CdHg$_{4}$Te$_{5}$ [I-4m2], (100)-plane biaxial strain: +0.75% by PBE -> elastic strain energy 0.683 meV/atom, average in-plane stress (tensile positive) 0.428 GPa